Calculated properties

When cubic perovskite CsCaF$_3$ is calculated with r²SCAN, the calculated E$_g$^dir is 8.006 eV.

We ran GGA-PBEsol on Fe3PtPd4 [P4/mmm] and found that its V/N is 13.7 Å^3/atom.